First-principles data

compound & case & functional & remark & result \\
\hline
dissociation of adsorbed CH$_3$OH into adsorbed CH$_2$OH and H on PF$_3$-precovered Mo(110) (3.6 PF$_3$ per nm²) & in-plane cell area 1.12 nm² & RPBE//rev-vdW-DF2 & any barrier to entering the layer is left out & energy of the transition state relative to the gas-phase reactant 0.44 eV \\
dissociation of adsorbed SiH(CH$_3$)$_3$ into adsorbed Si(CH$_3$)$_3$ and H on F-precovered Ru(0001) (11.8 F atoms per nm²) & in-plane cell area 1.02 nm² & r2SCAN+rVV10//rev-vdW-DF2 & the same calculation in rev-vdW-DF2 missed its lab check on clean surfaces' barriers; the barrier may be too high, as the path starts above the reactants' lowest state; any barrier to entering the layer is left out & energy of the transition state relative to the gas-phase reactant -0.10 eV \\
(CH3)2NNH2(a) → N(CH3)2(a) + NH2(a) on Ir(111) precovered with 2.9 × 10¹⁴ CH2CHCH2/cm² & supercell area of 1.03 nm² & RPBE//rev-vdW-DF2 & the layer rearranges into a higher form than its reference, and a lower one may exist; any barrier to entering the layer is left out & energy of the transition state relative to the gas-phase reactant 1.27 eV \\
dissociation of adsorbed Rh(CH$_2$CHCH$_2$)$_3$ into adsorbed Rh(CH$_2$CHCH$_2$)$_2$(CH$_2$CHCH) and H on CH$_2$CHCH$_2$-precovered Rh(211) (2.2 CH$_2$CHCH$_2$ per nm²) & in-plane cell area 1.78 nm² & RPBE//rev-vdW-DF2 & - & energy of the transition state relative to the gas-phase reactant 1.95 eV; energy of the transition state less that on the clean surface, both relative to the gas 3.00 eV \\